Computed values

monoclinic CdPb₂SnS₄ (space group C2/m, no. 12); DFT-r2SCAN (remark: without LO-TO splitting); highest zone-center phonon 244 cm⁻¹